First-principles data

RbK2TaO8 [I-4] by MACE-MPA-0 (machine-learned potential) → transverse speed of sound in a polycrystal 1.782 km/s, elastic Debye temperature 231.5 K
triclinic SnGeTeSe [P1, #1] by PET-OMat-S (machine-learned potential) → transverse speed of sound in a polycrystal 1.625 km/s, elastic Debye temperature 175.0 K
tetragonal Au₃Pd₅ [I4/mmm, #139] by EAM (force field) → transverse speed of sound in a polycrystal 1.617 km/s, elastic Debye temperature 218.2 K
Tl2ZnI2Cl2 [P21] by PET-OMAD-S (machine-learned potential) → transverse speed of sound in a polycrystal 0.887 km/s, elastic Debye temperature 92.51 K
monoclinic Co₃Sr₂BaO₆ [C2, #5] by rigid-ion Morse (force field) → transverse speed of sound in a polycrystal 2.206 km/s, elastic Debye temperature 292.5 K
HfTiTa2Si8 [Cm] by MACE-MPA-0 (machine-learned potential) → transverse speed of sound in a polycrystal 3.784 km/s, elastic Debye temperature 507.4 K
Ba2ZrPbO6 [I4/m] by SevenNet-l3i5+D3(BJ) (machine-learned potential) → transverse speed of sound in a polycrystal 2.571 km/s, elastic Debye temperature 344.3 K
YScTaNbO8 [P2] by SevenNet-0 (machine-learned potential) → transverse speed of sound in a polycrystal 2.869 km/s, elastic Debye temperature 411.8 K
monoclinic Fe₃PtNi₂ [C2/m, #12] by PET-OMat-S (machine-learned potential) → transverse speed of sound in a polycrystal 2.565 km/s, elastic Debye temperature 370.9 K
rhombohedral Zn₃CdMg₂O₆ [R3, #146] by SevenNet-0 (machine-learned potential) → transverse speed of sound in a polycrystal 2.797 km/s, elastic Debye temperature 398.2 K
orthorhombic Cd₂ZnMgO₄ [Cmc2₁, #36] by MACE-MPA-0 (machine-learned potential) → transverse speed of sound in a polycrystal 2.271 km/s, elastic Debye temperature 312.9 K
monoclinic Li₁₀PNCl₄ [Pm, #6] by MACE-MPA-0 (machine-learned potential) → transverse speed of sound in a polycrystal 3.321 km/s, elastic Debye temperature 432.8 K
triclinic RuOs₃GeSn₃ [P1, #1] by MACE-MPA-0 (machine-learned potential) → transverse speed of sound in a polycrystal 2.350 km/s, elastic Debye temperature 305.7 K
CdSnPbCl6 [P312] by DFT (PBEsol) → transverse speed of sound in a polycrystal 1.556 km/s, elastic Debye temperature 172.3 K
ReMoSbS2 [Pm] by MACE-MPA-0 (machine-learned potential) → transverse speed of sound in a polycrystal 2.443 km/s, elastic Debye temperature 303.3 K
Hf2Al3NbC6 [C2] by MACE-MPA-0 (machine-learned potential) → transverse speed of sound in a polycrystal 3.705 km/s, elastic Debye temperature 547.2 K
cubic AgCu₃Br₄ [P-43m, #215] by DFT (PBEsol) (remark: doubtful) → transverse speed of sound in a polycrystal 1.247 km/s, elastic Debye temperature 147.3 K
monoclinic Al₂Ga₂InAsP₄ [Cm, #8] by GFN1-xTB (tight binding) → transverse speed of sound in a polycrystal 3.052 km/s, elastic Debye temperature 358.2 K
triclinic SnMg₄SiGe₂O₁₂ [P1, #1] by SevenNet-l3i5 (machine-learned potential) → transverse speed of sound in a polycrystal 3.392 km/s, elastic Debye temperature 501.0 K
trigonal Ga₂InSc₆N₉ [P-31m, #162] by PET-OMat-S+D3(BJ) (machine-learned potential) → transverse speed of sound in a polycrystal 4.548 km/s, elastic Debye temperature 676.3 K
monoclinic Zn₆Te₂SSe₃ [C2, #5] by PET-OMAD-S+D3(BJ) (machine-learned potential) → transverse speed of sound in a polycrystal 2.191 km/s, elastic Debye temperature 257.7 K
cubic Pt₃NiY₄Sb₄ [P-43m, #215] by DFT (PBE) → transverse speed of sound in a polycrystal 2.369 km/s, elastic Debye temperature 274.3 K
tetragonal PbCsI₂Cl [P4/mmm, #123] by DFT (PBE) → transverse speed of sound in a polycrystal 1.340 km/s, elastic Debye temperature 122.5 K
monoclinic Zn₂Mg₂CdTe₅ [Pm, #6] by PET-OMat-S (machine-learned potential) → transverse speed of sound in a polycrystal 1.820 km/s, elastic Debye temperature 189.3 K
NaLiPtH4 [I-4m2] by r2SCAN meta-GGA → transverse speed of sound in a polycrystal 1.692 km/s, elastic Debye temperature 250.9 K
hexagonal Co₃Ti₃SiGe₂ [P-6, #174] by MACE-MPA-0 (machine-learned potential) → transverse speed of sound in a polycrystal 3.268 km/s, elastic Debye temperature 457.4 K
cubic Pb₃HgNa₄Li₈ [Pm-3m, #221] by PET-OMat-S (machine-learned potential) → transverse speed of sound in a polycrystal 1.718 km/s, elastic Debye temperature 203.2 K
orthorhombic AuAgCs₂O₂ [Fmmm, #69] by r²SCAN+rVV10 → transverse speed of sound in a polycrystal 1.278 km/s, elastic Debye temperature 143.8 K
hexagonal Pt₄PdSr [P-6m2, #187] by MACE-MPA-0 (machine-learned potential) → transverse speed of sound in a polycrystal 2.040 km/s, elastic Debye temperature 254.7 K
triclinic GaInP₆O₁₈ [P1, #1] by MACE-MPA-0+D3(BJ) (machine-learned potential) → transverse speed of sound in a polycrystal 3.511 km/s, elastic Debye temperature 493.5 K
cubic Ho₃YN₄ [Pm-3m, #221] by PET-OMat-S (machine-learned potential) → transverse speed of sound in a polycrystal 3.685 km/s, elastic Debye temperature 495.5 K
monoclinic Li₃NaH₈O₄Cl₄ [C2/m, #12] by SevenNet-0 (machine-learned potential) → transverse speed of sound in a polycrystal 2.486 km/s, elastic Debye temperature 358.5 K